Q: What does optB88-vdW give for ordered Sn₀.₅Ge₀.₅Se₂ (C2/m) (+0.75% (100) biaxial strain) (remark: without LO-TO splitting)?
A: The highest zone-center phonon is 238 cm⁻¹.

Q: What does DFT (PBEsol) give for Ta2Ti3CN4 (P3m1) (remark: without LO-TO splitting)?
A: The highest zone-center phonon is 645 cm⁻¹.

Q: What does r2SCAN meta-GGA give for YAl3N4 (Pmm2) (remark: without LO-TO splitting)?
A: The highest zone-center phonon is 776 cm⁻¹.

Task: estimate the r2SCAN meta-GGA result for Cd₃Se₂Te (P3m1) (remark: without LO-TO splitting).
Answer: highest zone-center phonon 189 cm⁻¹

Task: estimate the HSE06 hybrid DFT result for InZnPdTi (F-43m) (remark: without LO-TO splitting).
Answer: highest zone-center phonon 202 cm⁻¹

Q: What does vdW-DF-cx give for IrRbCs₂Cl₆ (Fm-3m) (remark: without LO-TO splitting)?
A: The highest zone-center phonon is 352 cm⁻¹.

Q: What does r2SCAN meta-GGA give for Heusler HfCo2Sn (Fm-3m) (remark: without LO-TO splitting)?
A: The highest zone-center phonon is 202 cm⁻¹.

Q: What does r2SCAN meta-GGA give for SnAg₂MgSe₄ (P-42m) (-3% [001] uniaxial strain) (remark: without LO-TO splitting)?
A: The highest zone-center phonon is 279 cm⁻¹.